First-principles data

Calculations on orthorhombic Cu2Zn5BeAl2Se4S6 in C222 (wavelength: 561) with HSE06 with independent particles yield an absorption coefficient at 561 nm on HSE06's bands of 0 per μm, an electronic permittivity by independent particles on HSE06's bands of 5.37 and a Abbe number on HSE06's bands of 16.6.